DFT results

hydroxyl-terminated bixbyite In2O3(111) (3.4 bridging OH nm⁻²) with an additional 1.1 HF nm⁻² adsorbed (cell area 1.78 nm²) was studied in rev-vdW-DF2//r²SCAN+rVV10 (remark: a rebuilt layer, which a real surface needn't reach), where its shift of the vacuum level from the unmodified surface, relative to the potential deep in the slab equals 0.60 eV.